Calculated properties

Calculations on monoclinic PdTeO3 [No. 11] with rMGGAC yield a hole mass (harmonic mean over directions) of 1.550 m_e.

With mBJ, we obtain for InGaAs2O8 [Immm] a hole mass (harmonic mean over directions) of 1.788 m_e.

With PBEsol, we obtain for monoclinic Zn3Mg3SiO8 [No. 12] (remark: doubtful) a hole mass (harmonic mean over directions) of 0.842 m_e.

Calculations on TiSiO4 [Cmmm] with PBEsol yield a hole mass (harmonic mean over directions) of 1.778 m_e, a shear modulus (Hill average) of 149.7 GPa, a Young's modulus (Hill average) of 375.9 GPa, a Poisson's ratio (Hill average) of 0.256 and a longitudinal speed of sound in a polycrystal of 10.36 km/s.

Calculations on tetragonal SnAg2CaSe4 [No. 82] with PBEsol (remark: doubtful) yield a hole mass (harmonic mean over directions) of 0.319 m_e.

With LDA, we obtain for Sc2InYN4 [C2/m] a hole mass (harmonic mean over directions) of 0.528 m_e.

Calculations on monoclinic TiGeN2O [No. 9] with r2SCAN+D3(BJ) yield a hole mass (harmonic mean over directions) of 1.931 m_e.

Calculations on cubic BiCaNa [No. 216] with LDA yield a hole mass (harmonic mean over directions) of 1.693 m_e, a shear modulus (Hill average) of 15.02 GPa, a Young's modulus (Hill average) of 38.44 GPa, an elastic constant C11 of 50.46 GPa and an elastic constant C12 of 18.43 GPa.

Calculations on hexagonal AgScO2 [No. 194] with PBEsol yield a hole mass (harmonic mean over directions) of 1.484 m_e.

Calculations on triclinic CdAgLiSiSe3Te [No. 1] with optB86b-vdW yield a hole mass (harmonic mean over directions) of 0.854 m_e.

With r2SCAN+SOC, we obtain for orthorhombic InSc2F7 [No. 65] a hole mass (harmonic mean over directions) of 2.995 m_e.

Calculations on Cs2TlVSe4 [I-42m] with r2SCAN (remark: doubtful) yield a hole mass (harmonic mean over directions) of 1.322 m_e.

Calculations on trigonal Zn2MgSeTe2 [No. 156] with PBEsol yield a hole mass (harmonic mean over directions) of 0.236 m_e, a shear modulus (Hill average) of 18.24 GPa, a Young's modulus (Hill average) of 48.47 GPa, an elastic constant C11 of 75.32 GPa and an elastic constant C12 of 32.20 GPa.

Calculations on tetragonal B2CS [No. 122] with GLLB-SC yield a hole mass (harmonic mean over directions) of 0.393 m_e.

Calculations on cubic TlRhTiMg [No. 216] with PBEsol yield a hole mass (harmonic mean over directions) of 0.858 m_e, a shear modulus (Hill average) of 20.33 GPa, a Young's modulus (Hill average) of 57.92 GPa, an elastic constant C11 of 133.6 GPa and an elastic constant C12 of 124.8 GPa.

Calculations on rhombohedral MgCaS2O8 [No. 148] with r2SCAN+D3(BJ) (remark: doubtful) yield a hole mass (harmonic mean over directions) of 3.337 m_e.

With PBEsol, we obtain for monoclinic In2ScAlN4 [No. 10] a hole mass (harmonic mean over directions) of 0.449 m_e, a shear modulus (Hill average) of 117.7 GPa, a Young's modulus (Hill average) of 295.9 GPa, a Poisson's ratio (Hill average) of 0.257 and a longitudinal speed of sound in a polycrystal of 7.372 km/s.

With AM05, we obtain for orthorhombic Hg2Li2RbCsSe4 [No. 35] (remark: doubtful) a hole mass (harmonic mean over directions) of 1.316 m_e.

Calculations on monoclinic ThAgLiTl2O4 [No. 8] with mTASK (remark: doubtful) yield a hole mass (harmonic mean over directions) of 2.026 m_e.

Calculations on monoclinic ZnMgCs2STe2 [No. 8] with PBEsol yield a hole mass (harmonic mean over directions) of 0.576 m_e, a shear modulus (Hill average) of 11.46 GPa, a Young's modulus (Hill average) of 28.89 GPa, a Poisson's ratio (Hill average) of 0.260 and a longitudinal speed of sound in a polycrystal of 2.810 km/s.

With r2SCAN, we obtain for tetragonal SnAg2MgS4 [No. 82] a hole mass (harmonic mean over directions) of 0.581 m_e.

Calculations on tetragonal Zn3PbS4 [No. 121] with GLLB-SC yield a hole mass (harmonic mean over directions) of 1.058 m_e.

Calculations on orthorhombic NbAg3O4 [No. 44] with BLYP (remark: doubtful) yield a hole mass (harmonic mean over directions) of 1.495 m_e.

With SCAN, we obtain for rhombohedral ZnFr4P2 [No. 166] a hole mass (harmonic mean over directions) of 1.070 m_e.